DFT results

## C2H2 adsorbed on Al/Rh-terminated RhAl(110)
r2SCAN+rVV10//rev-vdW-DF2 results
remark: the same calculation in rev-vdW-DF2 missed its lab check
binding energy to the surface (negative if bound): -2.67 eV
formation energy relative to CH₄(g) and H₂(g): 2.24 eV

## adsorbed CF₂ on bare W(110), non-dissociative adsorption, θ = 0.88 nm⁻²
rev-vdW-DF2 results
remark: at best metastable, as a reacted form is lower in r2SCAN+rVV10
shortest C_ads–W_surf bond distance: 2.05 angstrom

## dissociative electron capture by gaseous MoH₂ to give MoH⁻ and atomic hydrogen
ωB97M-V//ωB97X-D3(BJ) results
remark: not checked against measurements; a ground state's spin is unsure
0 K thermochemical threshold energy: 1.91 eV

## amorphous carbon-doped silicon oxide (SiCOH) with a methyl/Si molar ratio of unity (represented by Si₂₂C₂₂O₃₃H₆₆), one N2 molecule, min.-energy site, 1 cell, d(center–nearest atom) = 2.64 Å in pristine glass, min. contact d(N···H) = 2.56 Å
rev-vdW-DF2 on r2SCAN+rVV10 geometries results
remark: not checked against measurements; the glass is a bond-switching model
energy of solution from the gas phase (negative if energetically favourable): -0.20 eV

## gaseous IrCp(NH3), name: ammine(cyclopentadienyl)iridium
ωB97M-V without VV10//ωB97X-D3(BJ) results
remark: not checked against measurements
isotropic static electronic polarizability: 16.1 Å^3

## Sc/V co-doped tetragonal ZrO₂ (P42/nmc) with 6.25% Sc and 6.25% V on the cation sites, zero pressure, one Zr₂₈Sc₂V₂O₆₄ SQS
r2SCAN+rVV10 results
effective coordination of O atoms: 3.0
d_mean(O), bond length: 2.093 angstrom

## gas-phase bond cleavage of the MnCl cation yielding Mn + Cl⁺
ωB97M-V//ωB97X-D3(BJ) results
remark: not checked against measurements
reaction energy for dissociation at 0 K: 8.56 eV

## hcp Ru(0001) / P63/mmc Al3Ir(11-20) junction, lower crystal first, 17:2 ratio of surface cells, max. strain 2.5%, 9° between close-packed directions of adjacent crystals
DFT-r2SCAN results
remark: an idealized interface
net charge per unit area of the bottom Ru from Bader analysis: -7.9 e/nm²
net areal Bader charge of the upper Al₃Ir layer: 7.9 e/nm²

## the reaction CCH2CH2CCCHCHC* + O* → CCHCH2CCCHCHC* + OH* on Ru(0001)
harmonic transition-state theory on r2SCAN+rVV10//rev-vdW-DF2 results
remark: the same calculation in rev-vdW-DF2 missed its lab check on barriers
200 °C forward rate constant per site at unit coverages, log10(k/s⁻¹): -4.0
300 °C forward rate constant per site at unit coverages, log10(k/s⁻¹): -0.9
400 °C forward rate constant per site at unit coverages, log10(k/s⁻¹): 1.2
common logarithm of the rate constant of the back reaction in s⁻¹ per site, at 300 °C and unit coverages: 3.8

## polar orthorhombic (Pca21) ZrO2 with Ti on 6.25% of the cation sites, (111) film at -2% biaxial strain, one quasi-random Zr30Ti2O64 cell, single domain, axis 1 the long one and 3 along the polarization as counted from fluorite
r2SCAN+rVV10 results
remark: not checked against measurements
e33: -2.28 C/m²
e31: -1.62 C/m²
e32: -2.30 C/m²
e15: -0.26 C/m²
e24: 0.80 C/m²

## SiCl₄(ads) on surface-fluorinated wurtzite-structure ZnO(101̄0) with 11.9 F per 100 Å², non-dissociative adsorption, θ = 0.75 nm⁻²
rev-vdW-DF2//r2SCAN+rVV10 results
remark: not checked against measurements; the surface is metastable, as it has a lower form; at best metastable, as a reacted form is lower in r2SCAN+rVV10
ΔE_ads (negative means binding): -0.37 eV

## Cu atom occupying an Ta site in amorphous TaC, mean of the per-site values
PBEsol on r2SCAN geometries results
remark: not checked against measurements; a learned potential made the glass; only 1 site gave a value; sites were chosen for an easy hop of the host's atom
activation barrier for a jump into an adjacent vacant Ta site: 1.14 eV

## inward diffusion of F at the Al-terminated γ-TiAl(110) surface, indices of the four-atom cell, 1.5 F atoms/nm², from its most stable site on the surface to that up to 2.15 Å deep
r2SCAN+rVV10 + harmonic transition-state theory on rescaled rev-vdW-DF2 geometries and vibrations results
remark: not checked against measurements; the slab may have a lower magnetic state
common logarithm of the first-order rate constant (s⁻¹) at 200 °C: -16.6
common logarithm of the first-order rate constant (s⁻¹) at 300 °C: -11.6
common logarithm of the first-order rate constant (s⁻¹) at 400 °C: -8.0

## 4H-carborundum, Cl substitutional on C, at the h site of C, total magnetic moment 0 μ_B for q = +3 and 1 μ_B for q = +2, metastable configuration for q = +3
r2SCAN + one-dimensional multiphonon theory with HSE06 coupling results
remark: the repulsion is overstated; such values missed their lab check badly, and real capture can be far faster
σp (direct multiphonon, 300 K, q = +2): 5.5e-23 cm²

## low-density amorphous InGaZnO₄ (4.75 g/cm³), O atom (neighbours Ga at 1.96 Å (which has 5 O), In at 2.07 Å (5 O), In at 2.12 Å (4 O); H at 2.26 Å; 2.26 Å from the defect) at interstitial H (charge 0; as H on metal; nearest metals Zn at 1.8 Å, Zn at 1.8 Å, In at 2.7 Å, Ga at 2.9 Å and In at 3.1 Å)
HSE06 on r2SCAN geometries results
remark: a learned potential made the glass; the structure isn't a minimum in HSE06; this form is never the stable one in HSE06
¹⁷O a_iso: -30.5 MHz
¹⁷O HFC tensor principal value of least magnitude: -9.8 MHz
¹⁷O hyperfine principal value (intermediate in magnitude): -10.0 MHz
¹⁷O hyperfine coupling Azz (largest-magnitude principal value): -71.8 MHz

## missing oxygen atom in amorphous Ga-Zn oxide with an Ga-to-Zn atomic ratio of 1:2, site mean
DD-PBE0 + transition-state theory with r2SCAN prefactors results
remark: a learned potential made the glass; not checked against measurements
lg(k/s⁻¹) of lowest-barrier vacancy hopping at 100 °C in charge state +2: 2.7
lg(k/s⁻¹) of lowest-barrier vacancy hopping at 250 °C in charge state +2: 5.7
lg(k/s⁻¹) of lowest-barrier vacancy hopping at 400 °C in charge state +2: 7.4

## H₃O⁺-assisted hydrolytic Si–C bond rupture in aqueous medium (Si(OH)F₂-CH₂SiH₃ cluster for SiC or SiCO), plus 3 explicit H2O, etchant conc. 1 M, proceeding associatively
LC-ωPBE-D3(BJ)/SMD//B3LYP-D4 results
remark: this method missed its lab check; the change with temperature is unreliable; probably too high, as the hydronium must stay beside the bond
common logarithm of the transition-state theory (TST) rate per bond per second in 1 molar etchant at 80 °C: -16.6
common logarithm of the transition-state theory (TST) rate per bond per second in 1 molar etchant at 160 °C: -13.2

## gas-phase dissociative electron attachment e⁻ + Hf(NHMe)(OMe)3 → Hf(OMe)3⁻ + NHMe
B2GP-PLYP-D3(BJ)//ωB97X-D3(BJ) results
remark: not checked against measurements
0 K thermochemical threshold energy: 3.82 eV

## gas-phase dissociative electron attachment e⁻ + iPr-amd → (CH3)2CHNC(CH3)N⁻ + iPr, parent molecule: the neutral radical of the N,N'-diisopropylacetamidinato ligand
PBE0-D3(BJ)//ωB97X-D3(BJ) results
remark: not checked against measurements
0 K thermochemical threshold energy: 1.25 eV

## bare NiAl(110), reaction Hf(NMe2)4 → C8H23HfN4* + H* (by C-H scission; Hf(NMe2)4 = tetrakis(dimethylamido)hafnium), 0.92 nm² cell
rev-vdW-DF2//r2SCAN+rVV10 results
remark: r2SCAN+rVV10 missed its lab check on barriers; crowded by its periodic images
activation barrier relative to the adsorbed state: 1.01 eV
apparent barrier (transition state vs. separated reactants): -1.13 eV

## CCHCHCHC* → CHCHC* + CHC* on Rh(211)
rev-vdW-DF2 results
dTS(C–C) of the breaking bond: 2.01 angstrom
ν_imag of the transition state (magnitude, slab frozen): 493 cm-1
Bader charge on the adsorbate in the transition state (net): -0.83 e
ΔZPE‡ (forward): -0.09 eV

## an O vacancy with 2 N in place of 2 O beside it near the interface of amorphous SiO2 on amorphous InGaZnO4 (model 2), 0.5 Å into the amorphous InGaZnO4 from interface 2
HISS results
remark: one site in one model; a metastable level in HSE06; the glass itself may hold the carrier; the defect moves or rebonds away from this site; includes a wider rearrangement of the stack; an unsure charge correction; the same calculation in HSE06 missed its lab check
(+4/+3) charge transition level above the VBM of amorphous InGaZnO₄: 2.89 eV
(+2/+1) charge transition level above the VBM of amorphous InGaZnO₄: 3.40 eV

## hydroxylated monoclinic HfO2(-111), with 2.3 terminal OH and 2.3 bridging OH per nm², reaction O-H* + SiH3(NSi2H6) → O-SiH3* + disilazane (first ligand exchange), 1.31 nm² cell
rev-vdW-DF2//r2SCAN+rVV10 results
remark: not checked against measurements; other bonds change too
net reaction energy including product desorption, from separated reactants to separated products: -0.47 eV
E_rxn with the gaseous product still adsorbed, relative to the separated reactants: -0.77 eV
energy required to desorb the gaseous product: 0.30 eV

## amorphous Si₂₈B₂₄N₅₄C₈H₁₀ cell representing SiBCN with 8 at.% H, one H2 molecule, at the bottleneck of a single glass model, ring made of 8 Si, 3 B and 11 N, centered 1.91 Å from the nearest atom of the undeformed glass, closest gas–glass pair H–H at 1.86 Å
transition-state theory on r2SCAN+rVV10 results
remark: not checked against measurements; the glass is a bond-switching model; for the intact gas, which may also react with the glass; uncertain by an order of magnitude or more; a real film may be far more permeable
log₁₀[P/(mol m⁻¹ s⁻¹ Pa⁻¹)] (that cell, dilute gas, 25 °C): -20.2
log₁₀[P/(mol m⁻¹ s⁻¹ Pa⁻¹)] (that cell, dilute gas, 200 °C): -17.7
log₁₀[P/(mol m⁻¹ s⁻¹ Pa⁻¹)] (that cell, dilute gas, 400 °C): -16.3